With HSEsol, we obtain for La$_5$Y$_3$Bi$_4$As$_2$Te$_2$ (No. 8) (remark: doubtful: it includes the strain energy of another functional's geometry) an E$_{mix}$ (ref. La$_4$Bi$_2$AsTe and Y$_4$Bi$_2$AsTe, both P2/m) of 22.71 meV/atom.